Task: estimate the hybrid DFT (HSE06) result for a Si vacancy defect neighboring a C vacancy defect (VSi–VC) in 4H-SiC (P63mc) (4H polytype, charge +1, spin 3/2, on the hexagonal site of C and the hexagonal site of Si, about C3v symmetry, nucleus: C with 4 Si at 1.88 to 1.89 Å, 2.91 Å from the atom with the most spin, mean of 6 alike) (remark: a state with opposed spins is lower; not HSE06's ground state).
Answer: ¹³C hyperfine A-tensor eigenvalue closest to zero 4.97 MHz, middle principal component of the carbon-13 HFC tensor (ordered by magnitude) 5.11 MHz, largest-magnitude principal value of the ¹³C hyperfine tensor 9.90 MHz and core spin-polarisation contribution to the ¹³C Fermi contact term -1.56 MHz